{"compound": "Zr₅Al₂C₃", "space_group": "R3̄m", "method": "r²SCAN", "shear modulus G [GPa]": 107, "modulus of elasticity [GPa]": 256, "ν": 0.20, "mass density [g/cm^3]": 5.48, "bulk modulus of elasticity [GPa]": 141, "universal anisotropy index A^U": 0.04}
{"compound": "Cr₃RhS₆", "space_group": "R3̄", "method": "r²SCAN", "shear modulus G [GPa]": 56.4, "modulus of elasticity [GPa]": 138, "ν": 0.22, "mass density [g/cm^3]": 4.38, "bulk modulus of elasticity [GPa]": 82.4, "universal anisotropy index A^U": 0.18}
{"compound": "Hg₂GeSiP₄", "space_group": "I4̄", "method": "r²SCAN", "shear modulus G [GPa]": 42.9, "modulus of elasticity [GPa]": 109, "ν": 0.27, "mass density [g/cm^3]": 5.97, "bulk modulus of elasticity [GPa]": 79.7, "universal anisotropy index A^U": 0.65}
{"compound": "Ti₅O₈", "space_group": "P1", "method": "r2SCAN+U", "shear modulus G [GPa]": 74.2, "modulus of elasticity [GPa]": 196, "ν": 0.32, "mass density [g/cm^3]": 4.30, "bulk modulus of elasticity [GPa]": 182, "universal anisotropy index A^U": 0.15}
{"compound": "TiGa2Al", "space_group": "I-4m2", "method": "r²SCAN", "shear modulus G [GPa]": 89.4, "modulus of elasticity [GPa]": 213, "ν": 0.19, "mass density [g/cm^3]": 5.75, "bulk modulus of elasticity [GPa]": 115, "universal anisotropy index A^U": 0.40}
{"compound": "Cs₃ScSb₂", "space_group": "Ibam", "method": "r2SCAN+rVV10", "shear modulus G [GPa]": 6.4, "modulus of elasticity [GPa]": 16.7, "ν": 0.30, "mass density [g/cm^3]": 4.09, "bulk modulus of elasticity [GPa]": 13.6, "universal anisotropy index A^U": 0.88}
{"compound": "NaPtAlO4", "space_group": "Imma", "method": "r²SCAN", "shear modulus G [GPa]": 62.4, "modulus of elasticity [GPa]": 165, "ν": 0.32, "mass density [g/cm^3]": 6.60, "bulk modulus of elasticity [GPa]": 148, "universal anisotropy index A^U": 0.95}
{"compound": "TaGe", "space_group": "P2₁3", "method": "r²SCAN", "shear modulus G [GPa]": 98.7, "modulus of elasticity [GPa]": 252, "ν": 0.28, "mass density [g/cm^3]": 12.6, "bulk modulus of elasticity [GPa]": 188, "universal anisotropy index A^U": 0.10}